GGA-PBEsol run on CuZn2GaTe4 in I-42m finished: atomic volume = 27 Å^3/atom
GGA-PBE run on WC-type VN in P-6m2 finished: formation energy = -1.2 eV per atom [expt.: VN (Fm-3m): formation enthalpy -52 kcal/mol, or -1.13 eV/atom (298 K)]
r2SCAN+rVV10 run on Fe5GeTe2 in I4/mmm finished: formation energy = 0.0 eV per atom
r2SCAN+rVV10 run on GeLi5P3 in C2/m finished: net magnetization = 0.0 μ_B/atom
GGA-PBE run on Ge2K3Mn2O8 in C2 finished: formation energy = -1.6 eV per atom
GGA-PBE run on monoclinic Fe(SO4)(OH) in C2/c finished: crystal density = 3.07 g/cc, cohesive energy per atom = 4.45 eV per atom
HSE run on BaHf(BO3)2 in R-3c finished: computed E_gap = 6.6 eV
HSE run on H7Mg2Mn in Fmm2 finished: computed E_g (direct) = 3.87 eV
r²SCAN run on La2Fe5Ge2 in R-3m finished: crystal density = 7.53 g/cc, formation energy ΔE_cp relative to the most competing phases = 342 meV atom⁻¹, cohesive energy per atom = 4.40 eV per atom, density of states at the Fermi level = 0.76 per eV per atom
r²SCAN run on GdH4Mo2Nb3 in P4/mmm finished: largest local moment = 6.86 μ_B, μ_0M = 0.66 T, abs((N_↑ − N_↓)/(N_↑ + N_↓)) at E_F = 11 %, energy advantage of parallel spin alignment over the best alternative arrangement = 0.0 meV per magnetic atom
r2SCAN+rVV10 run on PbRb in I41/acd finished: shear modulus of elasticity = 8 GPa, Young's modulus = 20 GPa
r²SCAN run on ordered Sr0.5Ca0.5CO3 in P21/c finished: bulk modulus K = 74 GPa